BaIrPd<sub>2</sub>In<sub>4</sub> (R-3m, #166) was studied in r²SCAN, where its average Ba Bader charge equals 1.23 e, its average Ir Bader charge equals -1.06 e, its average Pd Bader charge equals -0.71 e and its average In Bader charge equals 0.32 e. Within r2SCAN+rVV10, Ag<sub>2</sub>CdSiTe<sub>3</sub>S (Cm, #8) is found to have an average Ag Bader charge of 0.22 e, an average Cd Bader charge of 0.69 e, an average Si Bader charge of 1.37 e, an average Te Bader charge of -0.46 e and an average S Bader charge of -1.11 e.